Computed values

PBEsol on r²SCAN+rVV10 geometries predicts that a free-standing (101) film of 3 cation layers cut from polar orthorhombic (Pca21) HfO2 (polar axis c, bare, faces named by its polarization as cut) (remark: not checked against measurements) has an energy of the parent bulk crystal relative to the bulk monoclinic (P21/c) phase of 60.0 meV per cation.

r²SCAN on r²SCAN+rVV10 geometries gives a free-standing (001) film of 6 cation layers cut from polar orthorhombic (Pca21) Hf0.5Zr0.5O2 (polar axis c, Hf and Zr in alternate planes, with 1 HF taken up on each face per 26 Å² cell, faces named by its polarization as cut) (remark: not checked against measurements) an energy of the parent bulk crystal relative to the bulk monoclinic (P21/c) phase of 55.3 meV per cation.

one-shot HSE06 on r²SCAN+rVV10 orbitals and geometries gives a substrate-free ZrO2 film 5 cation layers thick, cut parallel to the (111) plane of the non-polar Pbcn crystal (indexed to lattice parameters 5.0, 5.6 and 5.2 Å, clean slab with relaxed in-plane lattice vectors, areas of the bulk-truncated slab) (remark: not checked against measurements) an energy of the parent bulk crystal relative to the bulk monoclinic (P21/c) phase of 108.6 meV per cation.